First-principles data

Sc₃Ir₅Si₂ (P4/mbm)
functional: r²SCAN
shear modulus G: 110 GPa
elastic modulus: 280 GPa

selenospinel CuRh₂Se₄
functional: r2SCAN+rVV10
shear modulus G: 26 GPa
elastic modulus: 71 GPa

Nb₂N₃ (Pnma)
functional: r²SCAN
shear modulus G: 150 GPa
elastic modulus: 390 GPa

CaNi₉Si₂ (I4₁/amd)
functional: r²SCAN
shear modulus G: 78 GPa
elastic modulus: 203 GPa